AgMg3GaTe5 (space group P21), Hf substitutional on Ga / the study of a defect in HSE06 (with r2SCAN+rVV10's lattice and size correction) / HSE06 depth of the Hf donor level below the CBM: 0.33 eV / defect acceptor ionization energy EA − EV calculated with HSE06: 1.77 eV / HSE06-calculated depth ΔE of the deepest defect level from the closer of Ec and Ev: 0.33 eV